RPBE on r2SCAN geometries gives Rh diffusion via vacancies in vanadium(III) nitride (VN) in P$\bar{6}$m2 (on V's site, paired with a vacancy of V, rich limits set by the pure elements or spontaneous vacancies, ignoring other compounds) (remark: the same calculation in r2SCAN missed its lab check; diffusion in real samples may be far faster) an activation energy of diffusion with equilibrium vacancies (V-rich) of 6.15 eV and an activation energy of diffusion with equilibrium vacancies (N-rich) of 4.20 eV. optB86b-vdW on r2SCAN geometries predicts that Os migration by the vacancy mechanism in MoP in P-6m2 (on Mo's site, paired with a vacancy of Mo, rich limits set by the pure elements or spontaneous vacancies, ignoring other compounds) (remark: the same calculation in r2SCAN missed its lab check; a structure wasn't relaxed in its final electronic state; diffusion in real samples may be far faster) has an activation energy of diffusion with equilibrium vacancies (Mo-rich) of 5.99 eV and an activation energy of diffusion with equilibrium vacancies (P-rich) of 4.62 eV. optB86b-vdW on r2SCAN geometries gives Ga migration by the vacancy mechanism in MoC in P-6m2 (on C's site, paired with a vacancy of C, rich limits set by the pure elements or spontaneous vacancies, ignoring other compounds) (remark: the same calculation in r2SCAN missed its lab check; diffusion in real samples may be far faster) an activation energy of diffusion with equilibrium vacancies (Mo-rich) of 3.60 eV and an activation energy of diffusion with equilibrium vacancies (C-rich) of 4.05 eV. DFT-r2SCAN gives Hf migration by the vacancy mechanism in HfC in Fm-3m (self-diffusion, rich limits set by the pure elements or spontaneous vacancies, ignoring other compounds) (remark: this method missed its lab check; a lower path may be missing; diffusion in real samples may be far faster) an activation energy of diffusion with equilibrium vacancies (Hf-rich) of 13.23 eV and an activation energy of diffusion with equilibrium vacancies (C-rich) of 11.78 eV. DFT-r2SCAN predicts that Ni diffusion via vacancies in niobium(III) nitride (NbN) in P$\bar{6}$m2 (on Nb's site, paired with a vacancy of Nb, rich limits set by the pure elements or spontaneous vacancies, ignoring other compounds) (remark: this method missed its lab check; diffusion in real samples may be far faster) has an activation energy of diffusion with equilibrium vacancies (Nb-rich) of 5.52 eV and an activation energy of diffusion with equilibrium vacancies (N-rich) of 2.86 eV. optB86b-vdW on r2SCAN geometries gives Cr diffusion via vacancies in Al$_3$Ni$_2$ in P$\bar{3}$m1 (on Ni's site, paired with a vacancy of Ni, rich limits set by the pure elements or spontaneous vacancies, ignoring other compounds) (remark: the same calculation in r2SCAN missed its lab check; an upper bound; diffusion in real samples may be far faster) an activation energy of diffusion with equilibrium vacancies (Ni-rich) of 3.97 eV and an activation energy of diffusion with equilibrium vacancies (Al-rich) of 2.43 eV. RPBE on r2SCAN geometries gives Ca diffusion via vacancies in iridium(IV) oxide (IrO$_2$) in P4$_2$/mnm (on Ir's site, paired with a vacancy of Ir, rich limits set by the pure elements or spontaneous vacancies, ignoring other compounds) (remark: the same calculation in r2SCAN missed its lab check; a structure wasn't relaxed in its final electronic state; diffusion in real samples may be far faster) an activation energy of diffusion with equilibrium vacancies (Ir-rich) of 6.35 eV and an activation energy of diffusion with equilibrium vacancies (O-rich) of 4.53 eV. optB86b-vdW on r2SCAN geometries gives Ti migration by the vacancy mechanism in ZrSi2 in Cmcm (on Zr's site, paired with a vacancy of Zr, axes c < a < b, rich limits set by the pure elements or spontaneous vacancies, ignoring other compounds) (remark: the same calculation in r2SCAN missed its lab check; diffusion in real samples may be far faster) an activation energy of diffusion with equilibrium vacancies (Zr-rich) of 8.28 eV and an activation energy of diffusion with equilibrium vacancies (Si-rich) of 6.27 eV. optB86b-vdW on r2SCAN geometries gives Be diffusion via vacancies in AlSc in Pm$\bar{3}$m (on Sc's site, paired with a vacancy of Sc, rich limits set by the pure elements or spontaneous vacancies, ignoring other compounds) (remark: the same calculation in r2SCAN missed its lab check; the whole cell distorts, so it may depend on the cell's size; may not be converged with the cell's size; an upper bound; diffusion in real samples may be far faster) an activation energy of diffusion with equilibrium vacancies (Sc-rich) of 2.50 eV and an activation energy of diffusion with equilibrium vacancies (Al-rich) of 1.55 eV. RPBE on r2SCAN geometries predicts that Zn diffusion via vacancies in TiRu in Pm$\bar{3}$m (on Ti's site, paired with a vacancy of Ti, rich limits set by the pure elements or spontaneous vacancies, ignoring other compounds) (remark: the same calculation in r2SCAN missed its lab check; may not be converged with the cell's size; an upper bound; diffusion in real samples may be far faster) has an activation energy of diffusion with equilibrium vacancies (Ru-rich) of 4.65 eV and an activation energy of diffusion with equilibrium vacancies (Ti-rich) of 6.13 eV. DFT-r2SCAN gives Ru diffusion via vacancies in dipalladium silicide (Pd$_2$Si) in P$\bar{6}$2m (on Pd's site, paired with a vacancy of Pd, rich limits set by the pure elements or spontaneous vacancies, ignoring other compounds) (remark: this method missed its lab check; diffusion in real samples may be far faster) an activation energy of diffusion with equilibrium vacancies (Pd-rich) of 2.88 eV and an activation energy of diffusion with equilibrium vacancies (Si-rich) of 1.84 eV. DFT-r2SCAN gives Be migration by the vacancy mechanism in HfN in Fm-3m (on N's site, paired with a vacancy of N, rich limits set by the pure elements or spontaneous vacancies, ignoring other compounds) (remark: this method missed its lab check; diffusion in real samples may be far faster) an activation energy of diffusion with equilibrium vacancies (Hf-rich) of 3.87 eV and an activation energy of diffusion with equilibrium vacancies (N-rich) of 4.76 eV.